DFT results

MnRu2Ga intermetallic in R-3m, +1.5% (10-10) biaxial strain, out-of-plane dimension fixed by HSE12s → N(E) within ~0.4 eV of EF 0.453 states/eV per atom, highest spin moment of any atom 4.138 μ_B
Cu2As2O7 in C2/m, +1.6% uniaxial strain along [001], other dimensions held by DFT-PBEsol → N(E) within ~0.4 eV of EF 0.244 states/eV per atom, spin polarization P close to the Fermi level 1.59 %, highest spin moment of any atom 0.551 μ_B, strain energy 0.841 meV atom⁻¹, uniaxial stress σ (positive in tension) 1.776 GPa
cobalt silver sulfide (Co2AgS4) in Fd-3m, under 5 GPa pressure by DFT (r2SCAN) → N(E) within ~0.4 eV of EF 0.453 states/eV per atom
manganese rhodium tungsten oxide (MnRh2WO8) in Cmmm, -3.6% (100) biaxial strain, out-of-plane dimension fixed by DFT (r2SCAN) → N(E) within ~0.4 eV of EF 0.298 states/eV per atom, spin polarization P close to the Fermi level 14.39 %, highest spin moment of any atom 2.813 μ_B, strain energy 59.30 meV atom⁻¹, mean in-plane stress (negative in compression) -27.34 GPa
niobium tungsten nickel germanide (NbW3Ni4Ge4) in Pm, -0.75% isotropic strain within the (001) plane by hybrid DFT (HSE06) → N(E) within ~0.4 eV of EF 0.296 states/eV per atom, strain energy 1.636 meV atom⁻¹, mean in-plane stress (negative in compression) -2.626 GPa
tungsten vanadium tin sulfide (WV2SnS8) in P2/m by HSE06+D3(BJ) (remark: doubtful: the cell isn't fully relaxed) → N(E) within ~0.4 eV of EF 0.184 states/eV per atom, spin polarization P close to the Fermi level -16.26 %, highest spin moment of any atom 1.709 μ_B
MgCo2AsP in Cm by r2SCAN+rVV10 → N(E) within ~0.4 eV of EF 0.517 states/eV per atom
iron palladium platinum telluride (Fe2PdPtTe8) in C2/m by DFT-PBEsol → N(E) within ~0.4 eV of EF 0.706 states/eV per atom, spin polarization P close to the Fermi level -32.63 %, highest spin moment of any atom 0.739 μ_B
Rh21NiPt2 intermetallic in Immm by DFT (r2SCAN) → N(E) within ~0.4 eV of EF 1.359 states/eV per atom, spin polarization P close to the Fermi level 0.56 %, highest spin moment of any atom 1.055 μ_B
FeCu3C6N6 in P-31m by WC → N(E) within ~0.4 eV of EF 0.467 states/eV per atom, spin polarization P close to the Fermi level -35.78 %, highest spin moment of any atom 0.494 μ_B
Fe2Co2Cu5Au3 intermetallic in Cm, -1% isotropic strain within the (001) plane by DFT (r2SCAN) → N(E) within ~0.4 eV of EF 0.526 states/eV per atom, spin polarization P close to the Fermi level -48.78 %, highest spin moment of any atom 3.154 μ_B, strain energy 0.868 meV atom⁻¹, mean in-plane stress (negative in compression) -1.024 GPa
YCoNi3Sn6 intermetallic in Cm, -3% isotropic strain within the (001) plane by BLYP → N(E) within ~0.4 eV of EF 0.575 states/eV per atom
tantalum molybdenum oxide (Ta3MoO8) in I4/mmm by r2SCAN+D3(BJ)-ATM → N(E) within ~0.4 eV of EF 0.469 states/eV per atom, spin polarization P close to the Fermi level 90.31 %, highest spin moment of any atom 1.648 μ_B
Fe3Pd2Pt4Ni3 intermetallic in P2/m by EV93 → N(E) within ~0.4 eV of EF 0.856 states/eV per atom, spin polarization P close to the Fermi level -57.85 %, highest spin moment of any atom 3.220 μ_B
TaPd12 intermetallic in Im-3 by rVV10 → N(E) within ~0.4 eV of EF 1.147 states/eV per atom
Ti2NbCu6Al3 intermetallic in P4/mmm, -1.5% (001) biaxial strain, out-of-plane dimension fixed by DFT (r2SCAN) → N(E) within ~0.4 eV of EF 0.466 states/eV per atom, spin polarization P close to the Fermi level 9.92 %, highest spin moment of any atom 0.748 μ_B
titanium platinum telluride (TiPtTe4) in P-3m1 by r2SCAN+D3(BJ) → N(E) within ~0.4 eV of EF 0.496 states/eV per atom
zinc aluminum boride (ZnAl2B6) in P6_3/mmc by DFT (r2SCAN) → N(E) within ~0.4 eV of EF 0.105 states/eV per atom, energy per atom referenced to the P6/mmm-ordered phase with 50% unlike pairs 5.495 meV atom⁻¹
tantalum manganese sulfide (TaMn2S6) in C2/m, AFM, alternating (010) planes by vdW-DF-cx (remark: doubtful: the result may owe much to the strain of another method's geometry) → N(E) within ~0.4 eV of EF 0.509 states/eV per atom
CaNi2Pd2In6 intermetallic in Amm2 by HISS → N(E) within ~0.4 eV of EF 0.319 states/eV per atom
molybdenum selenide (MoSe3) in P2_1/c by DFT (r2SCAN) → N(E) within ~0.4 eV of EF 0.391 states/eV per atom
barium vanadium manganese phosphide (BaVMnP2) in I-4m2 by DFT (r2SCAN) (remark: doubtful) → N(E) within ~0.4 eV of EF 0.335 states/eV per atom, spin polarization P close to the Fermi level -72.72 %, highest spin moment of any atom 3.671 μ_B
lanthanum iridium silicide (LaIrSi) in P2_13 by AM05 → N(E) within ~0.4 eV of EF 0.408 states/eV per atom
Ag2Co8Ni in C2/m, on the lattice of Rh2Co8Ni by DFT-PBEsol → N(E) within ~0.4 eV of EF 0.964 states/eV per atom, spin polarization P close to the Fermi level -63.87 %, highest spin moment of any atom 1.673 μ_B